DFT results

At the PBEsol level, Ag on Al's site at the 1/2⟨110⟩ 60° dislocation in Al in Fm-3m (Burgers vector 1/2⟨110⟩, line along ⟨110⟩, glide plane (111), one defect per 8.5 Å of line) shows a distance from Ag to its nearest atom (at the core) of 2.73 Å, a Löwdin charge of Ag (at the core) of 0.80 e, a distance of its best site from the core's centre of 5.7 Å and an excess Voronoi volume of its best site in the clean core of 5.2 %.